Simulation summary

DFT-LDA gives ordered LaSc$_{2}$In$_{1.5}$Ga$_{1.5}$ (space group #139) (remark: doubtful: it includes the strain energy of another functional's geometry) an alloy formation enthalpy from the P4/mmm parent compounds LaSc$_{2}$In$_{3}$ and LaSc$_{2}$Ga$_{3}$ of 27.68 meV atom⁻¹.